Calculated properties

DFT (r2SCAN) run on 4H-silicon carbide, Hᵢ-Si_C complex, 4H polytype, charge +1, Cs symmetry, local vibrational mode: the 2nd highest of 3 finished: kinetic energy distribution (KED) fraction for the H atom in the defect = 0.82, fractional contribution to the mode kinetic energy from a Si neighbour 1.77 Å away from the H of the defect = 0.04, fractional contribution to the mode kinetic energy from a Si neighbour 1.48 Å away from the H of the defect = 0.04, fractional contribution to the mode kinetic energy from a Si neighbour 1.81 Å away from the H of the defect = 0.03, vibration angle of the defect's H atom with respect to the c-axis = 89 deg
DFT (r2SCAN) run on β-Si3N4 (P63/m), interstitial H, charge +1, C3 symmetry, local vibrational mode: the highest of 3, mainly a stretch of N-H finished: kinetic energy distribution (KED) fraction for the H atom in the defect = 0.92, fractional contribution to the kinetic energy of the mode from one nitrogen atom located 1.08 Å from the defect hydrogen = 0.07, vibration angle of the defect's H atom with respect to the c-axis = 0 deg
DFT (r2SCAN) run on rocksalt magnesium oxide, Hᵢ-V_O complex, charge +1, Oh symmetry, local vibrational mode: the only one, 3-fold degenerate (remark: the H fills the vacancy) finished: kinetic energy distribution (KED) fraction for the H atom in the defect = 0.95
DFT (r2SCAN) run on β-Ga2O3 (C2/m), interstitial C, charge +2, C1 symmetry, local vibrational mode: the 2nd highest of 3, mainly a stretch of O-C finished: kinetic energy distribution (KED) fraction for the C atom in the defect = 0.69, fractional contribution to the kinetic energy of the mode from one oxygen atom located 1.31 Å from the defect carbon = 0.29
DFT (r2SCAN) run on bixbyite In2O3 (Ia-3), interstitial N, charge +2, C1 symmetry, local vibrational mode: the highest of 3 finished: kinetic energy distribution (KED) fraction for the N atom in the defect = 0.63, fractional contribution to the kinetic energy of the mode from one oxygen atom located 1.34 Å from the defect nitrogen = 0.24, fractional contribution to the kinetic energy of the mode from one oxygen atom located 1.36 Å from the defect nitrogen = 0.13, angle between ⟨111⟩ and the displacement of the defect N atom = 16 deg
DFT (r2SCAN) run on monoclinic hafnium oxide (P2₁/c), N_O-In_Hf complex, charge +3, at a 3-fold site of O, C1 symmetry, local vibrational mode: the highest of 2 finished: kinetic energy distribution (KED) fraction for the N atom in the defect = 0.61, fractional contribution to the kinetic energy of the mode from one oxygen atom located 1.35 Å from the defect nitrogen = 0.28, fractional contribution to the kinetic energy of the mode from one oxygen atom located 1.38 Å from the defect nitrogen = 0.11
DFT (r2SCAN) run on monoclinic zirconia, Hᵢ-Al_Zr complex, charge 0, C1 symmetry, local vibrational mode: the highest of 2, mainly a stretch of O-H finished: kinetic energy distribution (KED) fraction for the H atom in the defect = 0.94, fractional contribution to the kinetic energy of the mode from one oxygen atom located 0.97 Å from the defect hydrogen = 0.06
DFT (r2SCAN) run on diamond cubic Si (Fd-3m), N on Si's site next to a vacancy of Si, charge 0, Cs symmetry, local vibrational mode: the 2nd highest of 2 finished: kinetic energy distribution (KED) fraction for the N atom in the defect = 0.79, fraction of the mode's kinetic energy on a Si atom 1.84 Å from the defect's N atom (largest fraction among 3 such atoms) = 0.11, mode KE fraction on one Si at 1.84 Å from defect N (2nd highest of 3 values) = 0.04, 3rd highest kinetic energy distribution (KED) fraction among the 3 silicon atoms 1.84 Å from the defect's nitrogen = 0.04, angle between ⟨111⟩ and the displacement of the defect N atom = 20 deg
DFT (r2SCAN) run on alpha-quartz SiO2 (P3221), C on O's site next to C on Si's site, charge 0, C1 symmetry, local vibrational mode: the 3rd highest of 3, in a phonon gap finished: fractional contribution to the kinetic energy of the mode from one oxygen atom located 1.33 Å from the defect carbon = 0.26, kinetic energy distribution (KED) fraction for the defect C atom that is nearest to C = 0.20, fractional contribution to the kinetic energy of the mode from one oxygen atom located 1.40 Å from the defect carbon = 0.12, fraction of the mode's kinetic energy on a nearby Si atom (larger contribution of 2 such atoms) = 0.11, kinetic energy distribution (KED) fraction of the mode for the defect C nearest O = 0.10, mode kinetic energy fraction on the smaller contributor of 2 nearby Si atoms = 0.06
DFT (r2SCAN) run on disilicon dinitride oxide (Si₂N₂O) (Cmc2₁), Hᵢ-P_Si complex, charge 0, C1 symmetry, local vibrational mode: the 4th highest of 4, mainly a stretch of N-P, in a phonon gap finished: fractional contribution to the kinetic energy of the mode from one nitrogen atom located 1.71 Å from the defect phosphorus = 0.38, fractional contribution to the kinetic energy of the mode from one nitrogen atom located 1.70 Å from the defect phosphorus = 0.23, kinetic energy distribution (KED) fraction for the P atom in the defect = 0.11
DFT (r2SCAN) run on 2H-molybdenum disulfide, Hᵢ-C_S complex, 2H polytype, at the measured lattice, charge -1, C3v symmetry, local vibrational mode: the 4th highest of 5, 2-fold degenerate finished: kinetic energy distribution (KED) fraction for the C atom in the defect = 0.80, kinetic energy distribution (KED) fraction for the H atom in the defect = 0.10, fraction of the mode's kinetic energy on a Mo atom 2.12 Å from the defect's C atom (largest fraction among 3 such atoms) = 0.03, mode KE fraction on one Mo at 2.12 Å from defect C (2nd highest of 3 values) = 0.03, 3rd highest kinetic energy distribution (KED) fraction among the 3 molybdenum atoms 2.12 Å from the defect's carbon = 0.03
DFT (r2SCAN) run on HfZrO4 (Pc), C on O's site next to Ta on Hf's site, polar orthorhombic phase, Hf and Zr in alternate (001) planes, charge -1, at a 4-fold site of O, C1 symmetry, local vibrational mode: the only one, mainly a stretch of Ta-C finished: kinetic energy distribution (KED) fraction for the C atom in the defect = 0.85